crystal; space group; case; method; result
Ca3PtZn3; No. 12; (20-1) surface, top layer Ca, then Ca, Ca and Zn; r²SCAN; outward relaxation of surface Ca atoms relative to the slab center -0.17 Å
manganese metagermanate; No. 15; (001) surface, top layer O, then O and O; r²SCAN+U; outward relaxation of surface O atoms relative to the slab center -0.27 Å